First-principles data

the gas-phase protolysis SiBr4 + CH3SH → SiBr3SCH3 + HBr was studied in transition-state theory with Eckart tunneling on ωB97M-V//ωB97X-D3(BJ) (remark: this method missed its lab check on rates; part of the path wasn't followed, so the barrier may be higher), where its log10 of the rate constant in cm³ molecule⁻¹ s⁻¹ (100 °C, high-pressure limit) equals -30.5, its log10 of the rate constant in cm³ molecule⁻¹ s⁻¹ (200 °C, high-pressure limit) equals -27.1, its log10 of the rate constant in cm³ molecule⁻¹ s⁻¹ (300 °C, high-pressure limit) equals -24.8 and its log10 of the rate constant in cm³ molecule⁻¹ s⁻¹ (400 °C, high-pressure limit) equals -23.2.
the protonolysis reaction PtF6(g) + HCl(g) → PtClF5(g) + HF(g) was studied in transition-state theory with Eckart tunneling on PBE0-D3(BJ)//ωB97X-D3(BJ) (remark: the same calculation in ωB97M-V missed its lab check on rates; overstated, as the saddle lies below the reactants; strong spin-orbit coupling is left out), where its log10 of the rate constant in cm³ molecule⁻¹ s⁻¹ (100 °C, high-pressure limit) equals -12.0, its log10 of the rate constant in cm³ molecule⁻¹ s⁻¹ (200 °C, high-pressure limit) equals -11.7, its log10 of the rate constant in cm³ molecule⁻¹ s⁻¹ (300 °C, high-pressure limit) equals -11.5 and its log10 of the rate constant in cm³ molecule⁻¹ s⁻¹ (400 °C, high-pressure limit) equals -11.4.
the gas-phase reaction Si(CH3)3(NHSi(CH3)3) + Si(NH2)(OSiH3)3 → Si(CH3)3(NH2) + Si(CH3)3(NHSi(OSiH3)3) (second reactant: a molecular model of an amino group on oxide; surface modeled: silicon oxynitride) was studied in transition-state theory with Eckart tunneling on r2SCAN-D4//ωB97X-D3(BJ) (remark: not checked against measurements), where its log10 of the rate constant in cm³ molecule⁻¹ s⁻¹ (100 °C, high-pressure limit) equals -34.8, its log10 of the rate constant in cm³ molecule⁻¹ s⁻¹ (200 °C, high-pressure limit) equals -31.7, its log10 of the rate constant in cm³ molecule⁻¹ s⁻¹ (300 °C, high-pressure limit) equals -29.7 and its log10 of the rate constant in cm³ molecule⁻¹ s⁻¹ (400 °C, high-pressure limit) equals -28.2.
Within transition-state theory with Eckart tunneling on PBE0-D3(BJ)//ωB97X-D3(BJ), the gas-phase abstraction Rh(EtCp)(cod) + H → Rh(cyclo[CH2CH2CHCHCH2CHCHCH])(EtCp) + H2 (cod: 1,5-cyclooctadiene) (remark: not checked against measurements) is found to have a log10 of the rate constant in cm³ molecule⁻¹ s⁻¹ (100 °C, high-pressure limit) of -11.1, a log10 of the rate constant in cm³ molecule⁻¹ s⁻¹ (200 °C, high-pressure limit) of -11.0, a log10 of the rate constant in cm³ molecule⁻¹ s⁻¹ (300 °C, high-pressure limit) of -10.9 and a log10 of the rate constant in cm³ molecule⁻¹ s⁻¹ (400 °C, high-pressure limit) of -10.9.
the protonolysis reaction RhCl(CO)2(g) + CH3CH2OH(g) → Rh(CH3CH2O)(CO)2(g) + HCl(g) was studied in transition-state theory with Eckart tunneling on r2SCAN-D4//ωB97X-D3(BJ) (remark: the same calculation in ωB97M-V missed its lab check on rates), where its log10 of the rate constant in cm³ molecule⁻¹ s⁻¹ (100 °C, high-pressure limit) equals -17.9, its log10 of the rate constant in cm³ molecule⁻¹ s⁻¹ (200 °C, high-pressure limit) equals -17.3, its log10 of the rate constant in cm³ molecule⁻¹ s⁻¹ (300 °C, high-pressure limit) equals -16.9 and its log10 of the rate constant in cm³ molecule⁻¹ s⁻¹ (400 °C, high-pressure limit) equals -16.7.
Within transition-state theory with Eckart tunneling on PW6B95-D3(BJ)//ωB97X-D3(BJ) (ωB97X-V for some structures), the ligand redistribution WF6(g) + Ga(CH3)3(g) → W(CH3)F5(g) + Ga(CH3)2F(g) (remark: not checked against measurements) is found to have a log10 of the rate constant in cm³ molecule⁻¹ s⁻¹ (100 °C, high-pressure limit) of -22.0, a log10 of the rate constant in cm³ molecule⁻¹ s⁻¹ (200 °C, high-pressure limit) of -20.5, a log10 of the rate constant in cm³ molecule⁻¹ s⁻¹ (300 °C, high-pressure limit) of -19.5 and a log10 of the rate constant in cm³ molecule⁻¹ s⁻¹ (400 °C, high-pressure limit) of -18.7.
the gas-phase silylation MoOF4 + SiHCl3 → MoO(SiCl3)F3 + HF was studied in transition-state theory with Eckart tunneling on PW6B95-D3(BJ)//ωB97X-D3(BJ) (ωB97X-V for some structures) (remark: not checked against measurements), where its log10 of the rate constant in cm³ molecule⁻¹ s⁻¹ (100 °C, high-pressure limit) equals -41.4, its log10 of the rate constant in cm³ molecule⁻¹ s⁻¹ (200 °C, high-pressure limit) equals -35.8, its log10 of the rate constant in cm³ molecule⁻¹ s⁻¹ (300 °C, high-pressure limit) equals -32.1 and its log10 of the rate constant in cm³ molecule⁻¹ s⁻¹ (400 °C, high-pressure limit) equals -29.4.
Within transition-state theory with Eckart tunneling on PW6B95-D3(BJ)//ωB97X-D3(BJ), the gas-phase reaction Co(acac)2 + SiCl4 → Co(acac)Cl + SiCl3OC(CH3)(CHC(CH3)(O)) (acac: acetylacetonate) (remark: not checked against measurements) is found to have a log10 of the rate constant in cm³ molecule⁻¹ s⁻¹ (100 °C, high-pressure limit) of -19.3, a log10 of the rate constant in cm³ molecule⁻¹ s⁻¹ (200 °C, high-pressure limit) of -18.4, a log10 of the rate constant in cm³ molecule⁻¹ s⁻¹ (300 °C, high-pressure limit) of -17.8 and a log10 of the rate constant in cm³ molecule⁻¹ s⁻¹ (400 °C, high-pressure limit) of -17.3.